Computed values

| crystal | space group | system | method | ordering energy by a learned potential, in cells that it relaxed and DFT didn't [meV per atom] |
|---|---|---|---|---|
| TiNbC2 | R-3m | pair: Nb Ti | a learned potential, in random cells that it relaxed and DFT didn't | 1 |